DFT results

Q: What does r2SCAN+rVV10 give for C30H16CuN6O2 [P-1]?
A: The onset of opposite-spin states below the top of the valence band is 0.06 eV and the onset of opposite-spin states above the bottom of the conduction band is 0.01 eV.